Simulation summary

With PBE, we obtain for Ge3SnSi2N8 [Pm, no. 6] (remark: doubtful: it includes the strain energy of another functional's geometry) a formation energy of -0.20 eV/atom.